First-principles data

HSE06 hybrid DFT predicts that a (101) film of Sr2Ag2In (about 9 Å thick (on the ordered crystal's own axes)) has a computed band-gap energy of 0.00 eV.
r2SCAN meta-GGA predicts that a (001) slab of PtCu₈ in I4/mmm (3.6 Å film) has a computed band-gap energy of 0.00 eV.
DFT-LDA gives a (110) slab of Ni₄CuAl₃ in P4/mmm (4.1 Å film) a computed band-gap energy of 0.00 eV.
HSE06 hybrid DFT gives Mg₅Zn₇Ge₆O₂₄ in P1 a computed band-gap energy of 4.56 eV.